DFT results

- Pt3SrP [C2/m], Ba dopant on a Sr site, on 1 of 6 sublattice sites: rev-vdW-DF2 ΔE_sub 0.42 eV
- (11-20) Pd4HfSc3 surface [R-3m], film 4.6 angstroms in thickness: r²SCAN calculated Eg 0.00 eV
- ZnCuF5 [C2/c], Cl dopant on a F site (site 1 of 3), on 1 of 20 sublattice sites: r²SCAN (remark: not the ground state) ΔE_sub 2.16 eV
- SnAgAu4 [C2/m]: r²SCAN N(E) within ~0.2 eV of EF 0.238 states/eV per atom
- MgLa2MoO6 [R-3], neutral Mg-on-La antisite, 30-atom cell: r²SCAN N(E) within ~0.4 eV of EF 0.228 states/eV per atom, spin polarization ratio near the Fermi energy 99.89 %, total magnetic moment per cell 5 μ_B, highest spin magnetic moment among all atomic sites 1.013 μ_B
- ordered PbS0.2Te0.2Se0.6 [Imm2]: SevenNet-l3i5 (machine-learned potential) ΔHf -0.52 eV/atom
- Zn6Cd2SeTe7 [Pmm2]: WC (remark: doubtful: it includes the strain energy of another functional's geometry) energy of mixing ΔE_mix (reference states: Zn8SeTe7 and Cd8SeTe7, both in space group Pmm2) 22.22 meV per atom
- Sb2Se2Te [R3m], Si dopant on a Se site (6-fold site), on 1 of 14 sublattice sites: r2SCAN+D3(BJ)-ATM ΔE_sub 2.21 eV
- CdSrSbBr [R-3m], Se dopant on a Sb site, on 1 of 8 sublattice sites: r2SCAN+D3(BJ) (remark: doubtful: the moment doesn't fit the electron count, so bands are partly filled on this k-mesh) total magnetic moment per cell 0.706 μ_B, highest spin magnetic moment among all atomic sites 0.043 μ_B
- (1 0 0) ordered In0.8Al0.2As surface [I-4], film 14.2 angstroms in thickness: GGA-PBEsol surface energy 0.80 J/m2
- Sr2ZnS3 [Pnma], Bi substituting for Zn, 1 in 8: r2SCAN+SOC (remark: doubtful: it includes the strain energy of another functional's geometry) ΔE_sub 3.85 eV
- ScTiIrNi [F-43m], (110) surface, 10.9 Å film: rev-vdW-DF2 (remark: doubtful: it includes the strain energy of another functional's geometry) surface energy 1.70 J/m2